Simulation summary

According to PET-OMAD-S (machine-learned potential), CaS [Fm-3m] (on the lattice of SrS) (remark: without LO-TO splitting) has a highest zone-center phonon of 143 cm-1.
According to PBEsol, SnTiBa2O6 [P4/mmm, no. 123] (-0.75% uniaxial strain along [100]) has a lattice constant c of 8.113 Å, a density of 6.684 g/cm³, a mean distance to the nearest neighbour of 2.162 Å, a shortest distance from Ti to its first shell of neighbours of 1.950 Å, a longest distance from Ti to its first shell of neighbours of 2.038 Å and a mean transverse strain of 0.189 %.
At the r2SCAN level, NbTa5N6 [Cm, no. 8] (+1% biaxial strain in the (010) plane) shows a density of states within about 0.4 eV of the Fermi level of 0.103 states/eV per atom, an energy relative to the unstrained cell of 4.647 meV/atom and a mean in-plane stress, positive in tension of 6.774 GPa.
According to GLLB-SC, AlGa5P6 [Cm, no. 8] (+2% biaxial strain in the (001) plane, other dimensions held) has a calculated smallest direct gap of 2.318 eV.